When manganese(IV) oxide (MnO2) (Fd-3m) (biaxially strained by -2.25% in the (001) plane, cell otherwise fixed) is calculated with DFT (PBEsol), the mean distance to the nearest neighbour is 1.884 Å, the shortest distance from Mn to its first shell of neighbours is 1.884 Å and the longest distance from Mn to its first shell of neighbours is 1.893 Å. When HfTiC (R3m) (biaxially strained by +1% in the (0001) plane, cell otherwise fixed) is calculated with DFT (PBE), the mean distance to the nearest neighbour is 2.187 Å, the shortest distance from Hf to its first shell of neighbours is 2.280 Å and the longest distance from Hf to its first shell of neighbours is 2.280 Å. We ran DFT (PBEsol) on Ga2AlN3 (C2/c) (same cell size and shape as Sc2AlN3) and found that its mean distance to the nearest neighbour is 2.132 Å and its mean distance from the Ga site to its 6 nearest neighbours is 2.193 Å. When Pb2SnS2Se (I4mm) (+1.5% axial strain along [100] at fixed cross-section) is calculated with DFT (PBEsol), the mean distance to the nearest neighbour is 2.889 Å, the shortest distance from Se to its first shell of neighbours is 2.986 Å and the longest distance from Se to its first shell of neighbours is 3.038 Å. When K4CrPtF12 (R-3m) (biaxially strained by +1.5% in the (0001) plane, cell otherwise fixed) is calculated with DFT (PBE), the mean distance to the nearest neighbour is 2.148 Å, the shortest distance from F to its first shell of neighbours is 1.845 Å and the longest distance from F to its first shell of neighbours is 1.964 Å. We ran DFT (PBEsol) on In3GaSbBi3 (Pmm2) (+1% axial strain along [100] at fixed cross-section) and found that its mean distance to the nearest neighbour is 3.059 Å, its shortest distance from Bi to its first shell of neighbours is 3.059 Å and its longest distance from Bi to its first shell of neighbours is 3.139 Å. We ran DFT (PBEsol) on spinel sodium wolframate (-4.5% axial strain along [111] at fixed cross-section) and found that its mean distance to the nearest neighbour is 1.934 Å, its shortest distance from W to its first shell of neighbours is 1.781 Å and its longest distance from W to its first shell of neighbours is 1.784 Å. When ordered In1.5Ga0.5O3 (R3) (biaxially strained by +3% in the (0001) plane, cell otherwise fixed) is calculated with DFT (PBE), the mean distance to the nearest neighbour is 2.125 Å, the shortest distance from In to its first shell of neighbours is 2.179 Å and the longest distance from In to its first shell of neighbours is 2.365 Å. When TiPdGe2 (Pmn21) (+2.25% shear strain between [001] and [100]) is calculated with DFT (PBEsol), the mean distance to the nearest neighbour is 2.559 Å, the shortest distance from Ti to its first shell of neighbours is 2.603 Å and the longest distance from Ti to its first shell of neighbours is 2.687 Å. We ran DFT (PBEsol) on a sheet of Re2Se3S (-0.75% biaxial strain in its plane) and found that its mean distance to the nearest neighbour is 2.420 Å, its height between the outermost atoms is 3.623 Å, its shortest distance from Se to its first shell of neighbours is 2.427 Å and its longest distance from Se to its first shell of neighbours is 2.607 Å. We ran DFT (PBEsol) on molybdenum monocarbide (MoC) (P63/mmc) (same cell size and shape as MoN) and found that its mean distance to the nearest neighbour is 2.155 Å and its mean distance from the C site to its 6 nearest neighbours is 2.155 Å. We ran r2SCAN meta-GGA on ordered Sc0.5Al0.5N (P4/mmm) (+3% shear deformation between [100] and [001]) and found that its mean distance to the nearest neighbour is 2.153 Å, its shortest distance from Sc to its first shell of neighbours is 2.153 Å and its longest distance from Sc to its first shell of neighbours is 2.160 Å. When Ti3IrSi4 (Pm) (-3% axial strain along [001] at fixed cross-section) is calculated with DFT (PBEsol), the mean distance to the nearest neighbour is 2.463 Å, the shortest distance from Si to its first shell of neighbours is 2.416 Å and the longest distance from Si to its first shell of neighbours is 2.686 Å. When a sheet of SnGeSe2 is calculated with rev-vdW-DF2, the mean distance to the nearest neighbour is 2.617 Å, the height between the outermost atoms is 8.424 Å and the shortest distance from Sn to its first shell of neighbours is 2.746 Å. When Mg2Zn2S3Se (P3m1) (on the lattice of Cd2Zn2S3Se) is calculated with DFT (PBEsol), the mean distance to the nearest neighbour is 2.410 Å and the mean distance from the Mg site to its 4 nearest neighbours is 2.487 Å. We ran DFT (PBEsol) on Cr2WMoN4 (P3m1) (-3.6% biaxial strain in the (0001) plane, other dimensions held) (remark: doubtful) and found that its mean distance to the nearest neighbour is 2.021 Å, its shortest distance from Mo to its first shell of neighbours is 2.116 Å and its longest distance from Mo to its first shell of neighbours is 2.160 Å.